BEEF-vdW on rescaled rev-vdW-DF2 geometries run on O absorbed interstitially just beneath the NiAl(110) surface with Al/Ni termination, the most weakly bound atom of an adsorbed layer of 5.7 O atoms/nm² (4 per cell), with the others left on the surface, most stable site 2.15 to 4.3 Å deep (remark: the same calculation in rev-vdW-DF2 missed its lab check on pure metals; reference state: metastable, as a structure with another adatom moved lies lower) finished: E − E(O on surface) = 2.36 eV
rev-vdW-DF2 run on subsurface interstitial O under the Ru(0001) surface, the most weakly bound atom of an adsorbed layer of 5.2 O atoms/nm² (3 per cell), with the others left on the surface, most stable site up to 2.15 Å deep (remark: this method missed its lab check on pure metals) finished: E − E(O on surface) = 3.11 eV
rev-vdW-DF2 run on subsurface interstitial O under the Si-terminated TaSi2(10-12) surface, the most weakly bound atom of an adsorbed layer of 4.9 O atoms/nm² (5 per cell), with the others left on the surface, most stable site 2.15 to 4.3 Å deep (remark: this method missed its lab check on pure metals) finished: E − E(O on surface) = 3.02 eV
BEEF-vdW on rescaled rev-vdW-DF2 geometries run on subsurface interstitial O under the Ni-terminated δ-Ni2Si(100) surface, axes b < a < c, the most weakly bound atom of an adsorbed layer of 9.6 O atoms/nm² (5 per cell), with the others left on the surface, most stable site 2.15 to 4.3 Å deep (remark: the same calculation in rev-vdW-DF2 missed its lab check on pure metals; reference state: metastable, as a structure with another adatom moved lies lower) finished: E − E(O on surface) = 1.83 eV
r2SCAN+rVV10 on rescaled rev-vdW-DF2 geometries run on subsurface interstitial O under the Al-terminated γ-TiAl(110) surface, indices of the four-atom cell, the most weakly bound atom of an adsorbed layer of 4.4 O atoms/nm² (3 per cell), with the others left on the surface, most stable site 2.15 to 5 Å deep (remark: the same calculation in rev-vdW-DF2 missed its lab check on pure metals; the slab may have a lower magnetic state) finished: E − E(O on surface) = 0.72 eV
RPBE on rescaled rev-vdW-DF2 geometries run on subsurface interstitial O under the Al-terminated θ-CuAl2(001) surface, the most weakly bound atom of an adsorbed layer of 5.5 O atoms/nm² (4 per cell), with the others left on the surface, most stable site up to 2.15 Å deep (remark: the same calculation in rev-vdW-DF2 missed its lab check on pure metals) finished: E − E(O on surface) = 1.02 eV